Simulation summary

According to PBEsol + Kubo-Greenwood, B randomly substituted for Si in cobalt disilicide (Fm-3m) (9% of Si sites, equivalent to 5.8 per 100 total lattice sites, no thermal vibrations, isotropic average) (remark: not checked against measurements; many defects may have changed form on relaxing) has a residual resistivity ρ0 of 134 μΩ·cm and a ratio of residual resistivity ρ0 to defect content of 23 μΩ cm per % of sites.
At the PBEsol + Kubo-Greenwood level, O atoms dispersed at random in the lattice interstices of dinickel silicide (Pnma) (6.2 defects per 100 lattice sites, static lattice, directionally averaged) (remark: not checked against measurements) shows a residual resistivity ρ0 of 127 μΩ·cm and a ratio of residual resistivity ρ0 to defect content of 20 μΩ cm per % of sites.
At the LDA + Kubo-Greenwood on PBEsol geometries level, Al2Lu as a non-crystalline solid (quenched from the liquid, stationary atoms) (remark: the same calculation in r2SCAN missed its lab check on glasses; a learned potential made the glass) shows a residual resistivity ρ0 of 133 μΩ·cm.
According to PBEsol + Kubo-Greenwood, atomic site-swapping disorder in palladium silicide (P-62m) (long-range order parameter S = 0.90, with 1 fully ordered and 0 fully disordered, static lattice, directionally averaged) (remark: not checked against measurements; part may come from the host's own distortion; a cell changed shape, which a film might not allow) has a residual resistivity ρ0 of 94.2 μΩ·cm.
At the PBEsol + Kubo-Greenwood level, randomly placed Al atoms on Ru sites in RuAl (Pm-3m) (2.8 per 100 lattice sites, or 6% of the Ru sites, atoms at rest, averaged over directions) (remark: not checked against measurements) shows a residual resistivity ρ0 of 25.3 μΩ·cm and a ratio of residual resistivity ρ0 to defect content of 8.9 μΩ cm per % of sites.
According to LDA + Kubo-Greenwood on PBEsol geometries, randomly placed Cl atoms on N sites in TiN (Fm-3m) (12.0 per 100 lattice sites, or 24% of the N sites, atoms at rest, averaged over directions) (remark: not checked against measurements) has a residual resistivity ρ0 of 114 μΩ·cm and a ratio of residual resistivity ρ0 to defect content of 9.5 μΩ cm per % of sites.
According to PBEsol + Kubo-Greenwood, a random distribution of iron vacancies in iron disilicide (P4/mmm) (19% of Fe sites, equivalent to 6.2 per 100 total lattice sites, no thermal vibrations, isotropic average) (remark: not checked against measurements; may be somewhat high, as the method gives the perfect crystal a resistivity too; the host has few or slow carriers, so it may be off severalfold) has a residual resistivity ρ0 of 203 μΩ·cm and a ratio of residual resistivity ρ0 to defect content of 32 μΩ cm per % of sites.
According to PBEsol + Kubo-Greenwood, a random distribution of silicon vacancies in ditantalum silicide (I4/mcm) (19% of Si sites, equivalent to 6.2 per 100 total lattice sites, no thermal vibrations, isotropic average) (remark: not checked against measurements; may be somewhat high, as the method gives the perfect crystal a resistivity too; spin-orbit coupling, which is left out, would probably raise it) has a residual resistivity ρ0 of 100 μΩ·cm and a ratio of residual resistivity ρ0 to defect content of 16 μΩ cm per % of sites.